ωB97M-V/SMD//B3LYP-D4 with no outer waters gives aqueous-phase [RuOF<sub>4</sub>(HF)] (distorted octahedral, triplet) a HOMO energy of -12.017 eV, a LUMO energy (may be a diffuse state) of -3.882 eV, a continuum solvation energy of -36.1 kJ/mol and a dipole moment of 2.57 D.